Task: estimate the rev-vdW-DF2//r²SCAN+rVV10 result for the reaction O-H* + PH2(tBu) → O-PH(tBu)* + H2 (PH2(tBu) = (tert-butyl)phosphine) on amorphous Al2O3 with 7.2 OH/nm² (slab cell with a surface area of 1.11 nm²) (remark: not checked against measurements; one patch of a glass that a learned potential made; the slab has a lower form).
Answer: ΔE, separated reactants → adsorbed products -0.50 eV, ΔEr for non-interacting reactants going to non-interacting products -0.44 eV and by-product desorption energy 0.06 eV

Q: What does rev-vdW-DF2 give for the reaction cyclo[CH(SiCl)CHCHCHCH]* → cyclo[CH(Si)CHCHCHCH]* + Cl* on Si-terminated hexagonal MoSi2(10-11) (remark: not checked against measurements)?
A: The reaction energy with each species adsorbed separately is -0.50 eV.

Task: estimate the ωB97M-V//r²SCAN+rVV10 result for the reaction Ru(acac)2(CO)2 → Ru(acac)2(CO)* + CO (Ru(acac)2(CO)2 = bis(acetylacetonato)dicarbonylruthenium) at a full inhibitor layer of (dimethylamino)trimethylsilane (bound by SiMe3(NMe2) + H* → SiC3H9* + C2H7N; 2.8 per nm²) on amorphous SiO2 with 4.1 OH/nm² (slab cell with a surface area of 1.45 nm²) (remark: not checked against measurements; one patch of a glass that a learned potential made; the slab has a lower form).
Answer: ΔE, separated reactants → adsorbed products 1.23 eV

Task: estimate the RPBE//rev-vdW-DF2 result for the decomposition of adsorbed SiH2N(C(CH3)(NCH(CH3)2))(CH(CH3)2) to adsorbed SiHN(C(CH3)(NCH(CH3)2))(CH(CH3)2) and an adsorbed hydrogen atom on the Co/Si-terminated (110) surface of CoSi2 (remark: not checked against measurements).
Answer: reaction energy with each species adsorbed separately 0.06 eV

Task: estimate the RPBE//rev-vdW-DF2 result for the surface reaction RuO(C6H6)_ads → RuO_ads + C6H6_ads over Ru(10-11) (remark: this method puts whole depositions too far uphill).
Answer: reaction energy with each species adsorbed separately -0.24 eV

Q: What does r²SCAN+rVV10//rev-vdW-DF2 give for the reaction Ti(CH3CH(CH3)O)3N* + H* → Ti(CH3CH(CH3)O)2N* + CH3CH(CH3)OH* on N/Ti-terminated TiN(100) (remark: this method puts whole depositions too far uphill)?
A: The reaction energy with each species adsorbed separately is 1.22 eV.

Task: estimate the r²SCAN+rVV10 result for the reaction Cl* + H* → HCl(g) (recombinative desorption) at the two atoms of the upper terrace's last dimer (Si-Cl and Si-H) on otherwise clean Si(001)-2×1 with rebonded SB steps (4.73 nm² cell) (remark: not checked against measurements; a structure isn't fully relaxed; the steps were kept buckled, though a level form with spins is lower in some methods).
Answer: energy of reaction to the adsorbed products (desorption not included) 2.72 eV

Q: What does rev-vdW-DF2//r²SCAN+rVV10 give for the reaction Ru(tmm)(CO)3 → Ru(tmm)(CO)2* + CO* (Ru(tmm)(CO)3 = tricarbonyl(trimethylenemethane)ruthenium) at a full inhibitor layer of ethanethiol (bound by EtSH → C2H5S* + ½ H2; 6.1 per nm²), less one molecule per cell, on bare Cu(111) (1.48 nm² cell) (remark: not checked against measurements; a surface atom is drawn up, over an unknown barrier)?
A: The ΔE, separated reactants → adsorbed products is 1.01 eV.

Task: estimate the rev-vdW-DF2//r²SCAN+rVV10 result for the reaction O-H* + HfCp(NMe2)3 → O-Hf(C5H5)(NMe2)2* + HNMe2 (HfCp(NMe2)3 = (cyclopentadienyl)tris(dimethylamido)hafnium) at a full inhibitor layer of methanethiol (bound by MeSH + OH* → CH3S* + H2O; 3.3 per nm²) on amorphous HfO2 with 6.7 OH/nm² (slab cell with a surface area of 1.19 nm²) (remark: not checked against measurements; one patch of a glass that a learned potential made).
Answer: ΔEr for non-interacting reactants going to non-interacting products -0.28 eV

Q: What does r²SCAN+rVV10 give for the reaction Si-H + H2 → Si-H + H2 of one molecule with one Si-H bond in amorphous Si36N22C28H54 (SiCN:H, [H] = 39 at.%) (one typical bond, r(Si–H) = 1.48 Å, CN(attacked Si) = 1 H + 1 N + 2 C, CN(leaving H) = 1 Si) (remark: this method missed its lab check on reaction energies; the glass is a bond-switching model; an exchange, so it measures only a rearrangement of the glass)?
A: The net reaction energy (zero at infinitely separated molecule and glass, byproduct evolved as free gas, exothermic negative) is 0.00 eV.

Task: estimate the rev-vdW-DF2 result for the reaction HCl* → Cl* + H* on Si-terminated PtSi(011) (axes b < a < c) (remark: not checked against measurements).
Answer: reaction energy with each species adsorbed separately -1.94 eV

Task: estimate the r²SCAN on r²SCAN+rVV10 geometries result for the reaction Si-N + HF → Si-F + H-N of one molecule with one Si-N bond in amorphous Si3N4 (at one 1.75 Å bond picked as typical, with the attacked Si bonded to 4 N, and the leaving N to 3 Si at angles of 113° and 123° to the bond) (remark: the same calculation in r2SCAN+rVV10 missed its lab check on reaction energies; a learned potential made the glass; other bonds change too; the molecule splits at another bond first; the attacked bond doesn't fully break).
Answer: reaction energy relative to the gas-phase molecule and the pristine glass (negative = exothermic) 0.03 eV